kesterite Ag₂CdSnSe₄ / HSE / calculated least direct gap 0.88 eV
Na₂SnGeI₃Br₃ (R3) / r²SCAN+rVV10 / calculated least direct gap 1.95 eV
MgTe₉ (C2) / HSE / calculated least direct gap 1.05 eV
Cd₂Sn₃O₈ (C2/m) / HSE / calculated least direct gap 2.91 eV
NaBiTeSe (R3m) / HSE06+D3 / calculated least direct gap 1.95 eV / density 6.61 g/cm³ / energy above competing phases 5 meV/atom
MgCoRhS₄ (Imma) / HSE / calculated least direct gap 2.18 eV / calculated band gap with spin-orbit coupling 2.03 eV
ReAlSi (I4mm) / HSE / calculated least direct gap 1.40 eV
ZnGa₂SnP₄ (I4̄) / r²SCANh / calculated least direct gap 1.97 eV / calculated band gap with spin-orbit coupling 1.83 eV / density 4.36 g/cm³ / energy above competing phases 4 meV/atom
K₂ZnMo₂O₈ (P4̄) / HSE / calculated least direct gap 5.51 eV
ZrBr₂ (P6₃/mmc) / HSE / calculated least direct gap 1.85 eV
AgCrVO₃F₃ (P2₁2₁2₁) / r²SCAN+U / calculated least direct gap 1.56 eV
TmCuZnS3 (R3m) / HSE (remark: 4f levels left out) / calculated least direct gap 3.04 eV / calculated band gap with spin-orbit coupling 2.20 eV